{"formula": "β-MoSi2", "sg": "P6222", "case": "Se on Si's site", "xc": "HSE06", "remark": "an unsure finite-size correction; a charge may not be stable; this method missed its lab check on levels", "zero-phonon transition energy for hole capture by the q = +1 defect [eV]": 0.27, "structural relaxation energy after a defect of charge +1 captures a hole [eV]": 0.13}
{"formula": "bare Co(0001)", "case": "surface Co atom (bonded to 9 Co, and to Mg of the adsorbate; level with the adsorbate-free surface's top heavy atom; one of 3 alike) beside reacted MgCp2 (split into C5H5Mg (on Co) and C5H5 (on Co)), coverage 1.19 per nm²", "xc": "r2SCAN on r2SCAN+rVV10 geometries", "remark": "other products may be lower", "net Bader charge of the cobalt atom in the ground state [e]": -0.32, "final-state partial charge on Co from Bader analysis, including the charge of the core hole [e]": -0.37, "ground-state local spin moment of Co [μB]": 1.77, "μ_spin(Co) with the core hole [μB]": 0.46}
{"formula": "reaction SiCH2CHCH2* → CH2CHCH2* + Si* on Si-terminated PtSi(011) (axes b < a < c)", "xc": "rev-vdW-DF2", "C-Si bond length in the transition state (breaking bond) [angstrom]": 2.29, "rigid-slab imaginary frequency at the first-order saddle point, given as a positive number [1/cm]": 29, "net charge on the adsorbate at the saddle point (Bader partitioning) [e]": -0.10, "zero-point energy contribution to the forward activation barrier [eV]": -0.04}
{"formula": "the gas-phase reaction GePhCl3 → GeCl3 + Ph", "xc": "PBE0-D3(BJ)", "R(Ge-C_LG) in the reactant, LG = leaving group [angstrom]": 1.915, "Wiberg-Mayer bond order to the leaving group (total)": 0.86, "relaxed force constant of the cleaved bond, before cleavage [N/m]": 288, "Bader charge of the leaving ligand in the reactant [e]": -0.26, "electronic dissociation energy to unrelaxed fragments [kJ/mol]": 369}